Computed values

With r2SCAN+rVV10, we obtain for a T-phase (P42/nmc) HfO$_{2}$ (112) film with 8 layers of metal ions and vacuum on both sides (atomic oxygen chemisorbed as peroxide, 1 per side in each 36 Å² surface cell, axes of the 3.6 × 3.6 × 5.2 Å cell) (remark: not checked against measurements; rough) an E(triplet) − E(singlet) of 3.7 eV.
With r2SCAN+rVV10, we obtain for a free-standing (101) film of 5 cation layers cut from tetragonal (P42/nmc) Hf0.5Zr0.5O2 (indexed on a 3.6 × 3.6 × 5.2 Å cell, Hf and Zr in alternate planes, with 4 × (O added as a peroxide) on each face per 45 Å² cell) (remark: not checked against measurements; only metastable; rough) an E(triplet) − E(singlet) of 3.2 eV.